Simulation summary

Within PET-OMAD-S (machine-learned potential), a substitutional indium impurity at the rhenium site (InRe) in cubic HgO3Re in Pm-3m (site fraction 1/8) is found to have a substitution energy of -0.02 eV.

Within PET-MAD-S 1.6 (machine-learned potential), a substitutional zinc impurity at the gallium site (ZnGa) (site 1 of 2) in defect chalcopyrite mercury gallium telluride (site fraction 1/10) is found to have a substitution energy of 0.28 eV.

Within PBE, a substitutional nickel impurity at the tin site (NiSn) in cubic Ba2O6SnTi in Fm-3m (site fraction 1/4) is found to have a substitution energy of 4.22 eV.

A substitutional oxygen impurity at the nitrogen site (ON) (site 1 of 2) in β-silicon nitride (site fraction 1/16) was studied in revTPSS (remark: doubtful: it includes the strain energy of another functional's geometry), where its substitution energy equals 1.24 eV.

Within PBEsol, As substituting for Se (next to 3 Ge) in a sheet of GeSb2Se4 (1 in 16) is found to have a substitution energy of 1.13 eV.

Within r2SCAN, a substitutional gallium impurity at the mercury site (GaHg) (next to 4 Te) in trigonal Hg3STe2 in P3m1 (site fraction 1/12) is found to have a substitution energy of -0.31 eV.

H substituting for O in MnO2 in P42nm (1 in 24) was studied in r2SCAN (remark: doubtful: it includes the strain energy of another functional's geometry), where its substitution energy equals 2.92 eV.

Within PBEsol, a substitutional germanium impurity at the gallium site (GeGa) in trigonal AlGaNP in P3m1 (site fraction 1/9) is found to have a substitution energy of 1.28 eV.

Within PBEsol, a substitutional molybdenum impurity at the hafnium site (MoHf) in rhombohedral C3Hf2NZr2 in R-3m (site fraction 1/8) is found to have a substitution energy of 2.90 eV.

Within PET-OMAD-S (machine-learned potential), a substitutional bismuth impurity at the germanium site (BiGe) (next to 1 Ge and 3 Si) in monoclinic ordered Si0.5Ge0.5 in Cm (-1% biaxial strain in the (10-10) plane (cubic {211}), 1 in 27 substituted) is found to have a substitution energy of 1.45 eV.

P substituting for Sn in hexagonal diamond Sn in P63/mmc (1 in 36) was studied in PBEsol, where its substitution energy equals 0.67 eV.

Within PBEsol, a substitutional selenium impurity at the phosphorus site (SeP) (site 1 of 4) in rhombohedral Cu4P10Sn in R3m (site fraction 1/20) is found to have a substitution energy of 0.76 eV.